First-principles data

Within HSE06, CaSc2Te4 (space group Cmcm, no. 63) is found to have a calculated E_g^dir of 1.17 eV, a bandgap calculated with spin–orbit coupling (SOC) of 0.40 eV and a calculated SOC-corrected minimum direct gap of 0.94 eV. Li4HfGeO6 (space group C2, no. 5) was studied in r2SCAN, where its electron effective mass for density of states calculations equals 0.75 m_e, its electron effective density of states (Nc) at room temperature equals 1.6e+19 cm^-3, its ΔE to next CB equals 2.04 eV, its effective mass of holes equals 2.9 m_e, its effective hole mass for density of states calculations equals 7.4 m_e and its effective density of states for holes at room temperature equals 5.1e+20 cm^-3. Within r2SCAN shifted to the HSE06 gap, CuIrS2 (space group P2/m, no. 10) is found to have a calculated absorption threshold measured from the band-gap energy of 0.29 eV, a direct-transition absorption onset at α = 10 × 10⁴ cm⁻¹ of 1.67 eV, a direct optical absorption coefficient α at λ = 589 nm of 23 per μm and an ideal solar cell efficiency for a 0.5 μm thick absorber with direct absorption only of 23.4 %. Within r2SCAN, YCoRuB2 (space group I-4m2, no. 119) is found to have a mean atomic volume of 13.1 Å³/atom. LaCrFeP2 (space group I-4m2, no. 119) was studied in r2SCAN, where its interband ε_2 at 0.5 eV equals 63, its interband ε_2 at 0.75 eV equals 46, its interband ε_2 at 1 eV equals 30, its interband ε_2 at 1.25 eV equals 24, its interband ε_2 at 1.5 eV equals 20 and its interband ε_2 at 2 eV equals 19. Within r2SCAN+rVV10, Fr2Rh3Se4 (space group Fmmm, no. 69) is found to have a conduction-band effective mass along a of 2.2 m_e and an electron mass parallel to the b-axis of 3.4 m_e. Within r2SCAN+rVV10, C30H24N4 (space group P-1, no. 2) is found to have a ⟨V_Bader⟩(C) of 10.2 Å^3, a ⟨V_Bader⟩(H) of 6.6 Å^3 and a ⟨V_Bader⟩(N) of 14.3 Å^3. Within r2SCAN+rVV10, TlGdMnS3 (space group Cmcm, no. 63) is found to have an effective mass of electrons of 3.70 m_e.